{"compound": "Mo2TeS3", "space_group": "Cm", "system": "sheet, 1 layer", "method": "PBE+D3(BJ)", "calculated band gap [eV]": 1.5}
{"compound": "zinc-blende AlP", "space_group": "F-43m", "method": "SCAN", "calculated band gap [eV]": 1.9, "observed": "band gap 2.45 eV (300 K, indirect)"}
{"compound": "SnCa2O4", "space_group": "Pbam", "system": "(010) surface, 9.7 Å film", "method": "GGA-PBEsol", "calculated band gap [eV]": 2.7, "observed": "bulk SnCa2O4 (Pbam): band gap 5.05 eV"}
{"compound": "SnPbSSe", "space_group": "R3m", "system": "(11-20) surface, 6.4 Å film", "method": "GGA-PBE", "calculated band gap [eV]": 0.5}